PBEsol predicts that a neutral Sn antisite on the S site (next to 3 Sn) in a sheet of HfS3Se3Sn2 (pure-element reservoirs, 27-atom supercell) has a ΔE_f of 1.17 eV.
PBEsol predicts that Au2Cu [I4/mmm] has a mean atomic volume of 15.2 Å³/atom.
r²SCAN gives a neutral Rh vacancy in Ga2LiRh [Fm-3m] (pure-element reservoirs, 64-atom supercell) a ΔE_f of 1.86 eV.
PET-OMAD-S+D3(BJ) (machine-learned potential) gives a neutral Se vacancy (site 3 of 4) in Hf3PtS4Se4 [Cm] (pure-element reservoirs, 24-atom supercell) a ΔE_f of 1.98 eV.